the aqueous reaction H2O2 + Ge(OH)3(OGeF2(OH)) → GeF2(OH)(OOH) + Ge(OH)4, undissociated molecules at 1 mol/L in pure water, no explicit solvent
functional: r²SCAN-D4/SMD//B3LYP-D4
remark: checked against only a few measurements
Gibbs energy of reaction at 25 °C: 20.9 kJ/mol